Calculated properties

HSE06 on r2SCAN geometries predicts that an O atom (bonded to 2 In, 1 Ga and 1 Zn; 3.14 Å from the defect) at an O vacancy (charge +2; the missing O was bonded to 3 In; nearest metals In at 1.9 Å, In at 2.3 Å, In at 2.3 Å, Ga at 3.0 Å and Ga at 3.5 Å) in amorphous InGaZnO4 generated with a cooling rate of 3 K/ps (remark: such values missed their lab check; a learned potential made the glass) has a ¹⁷O QCC (C_Q) of 2.24 MHz.